the gas-phase reaction PtBr → Pt + Br was studied in PBE0-D3(BJ) (remark: spin-orbit coupling is treated only roughly), where its Pt-Br distance to the leaving ligand in the reactant equals 2.266 Å, its total Wiberg-Mayer bond order to the leaving ligand equals 1.18, its relaxed force constant of the bond that breaks equals 254 N/m, its Bader charge on the leaving ligand in the reactant equals -0.19 e and its electronic dissociation energy to unrelaxed fragments equals 299 kJ/mol.